compound; space group; system; theory; result
arsenic (As); -; 2D sheet, biaxial strain ε∥ = +1%; PET-OMAD-S (machine-learned potential); "energy relative to the unstrained cell 1.387 meV/atom; mean in-plane stress, positive in tension 0.549 N/m"
scandium monotelluride (ScTe); P6₃mc, No. 186; -; DFT-PBE; calculated band gap 0.0 eV